Simulation summary

According to r2SCAN meta-GGA, Hf3VC2As2 (space group P3m1) has a states at the Fermi level per eV per atom of its element (Hf 5d) of 0.43, a states at the Fermi level per eV per atom of its element (V 3d) of 1.01, a states at the Fermi level per eV per atom of its element (C 2p) of 0.086, a states at the Fermi level per eV per atom of its element (As 4s) of 0.011 and a states at the Fermi level per eV per atom of its element (As 4p) of 0.25. At the r2SCAN meta-GGA level, Ag2CdSiO4 (space group I-4) shows an elastic constant (C16) of 0.9 GPa. According to r2SCAN meta-GGA, CaAlIO6 (space group P-31c) has a field gradient Vzz (Ca) of -1.75 ×10²¹ V/m², a field gradient's asymmetry (Ca) of 0.00, a quadrupole coupling size (Ca) of 1.72 MHz, a highest NQR line (Ca) of 0.369 MHz, a field gradient Vzz (Al) of 0.54 ×10²¹ V/m² and a field gradient's asymmetry (Al) of 0.00. According to r2SCAN meta-GGA, intermetallic CuZn5 (space group P-62m) has a reflectance (450 nm) of 75 %, a reflectance (550 nm) of 69 %, a reflectance (633 nm) of 65 % and a reflectance (650 nm) of 63 %.